{"compound": "PdMgF4", "system": "thin (010)-oriented layer, film thickness ca. 13 Å, Miller indices {110} in the underlying tetragonal lattice, H substitution at the outermost F positions", "method": "DFT-PBEsol", "computed energy gap [eV]": 0.0}
{"compound": "Al3InP3Sb", "space_group": "R3m", "method": "DFT-r2SCAN", "computed energy gap [eV]": 0.8}
{"compound": "Ti2ZrSiO8", "space_group": "Cmmm", "system": "(010)-oriented surface, film thickness 9.7 Å", "method": "HISS", "computed energy gap [eV]": 3.5}
{"compound": "Ba2NiF6", "space_group": "P-3m1", "method": "DFT-HSE06", "computed energy gap [eV]": 6.5}
{"compound": "CoCr2Te4", "space_group": "C2/m", "system": "(110) surface, 11.2 Å film", "method": "HSE12", "computed energy gap [eV]": 0.0}
{"compound": "Sn2Pb3SeTe4", "space_group": "Imm2", "system": "(010)-oriented surface, film thickness 12.6 Å", "method": "DFT-HSE06", "computed energy gap [eV]": 1.1}
{"compound": "Bi2Na5Cs", "space_group": "P3m1", "method": "N12-SX", "remark": "doubtful: the run may have ended in a false, metastable or unconverged electronic or spin state", "computed energy gap [eV]": 0.2}
{"compound": "Al2Pd8Hf", "space_group": "Immm", "system": "(001)-oriented surface, film thickness 6.1 Å", "method": "DFT-HSE06", "computed energy gap [eV]": 0.0}
{"compound": "In2ZnRh2", "space_group": "P4/mbm", "system": "(100)-oriented surface, film thickness 6.5 Å", "method": "DFT-r2SCAN", "computed energy gap [eV]": 0.0}
{"compound": "TiIrPdCu", "space_group": "F-43m", "system": "(110) surface, 8.5 Å film", "method": "r2SCAN+SOC", "computed energy gap [eV]": 0.0}
{"compound": "InTeS", "space_group": "P21/c", "method": "HSE12", "computed energy gap [eV]": 0.0}
{"compound": "Ba5SrS4O2", "space_group": "C2/m", "method": "r2SCAN+D3(BJ)-ATM", "computed energy gap [eV]": 2.5}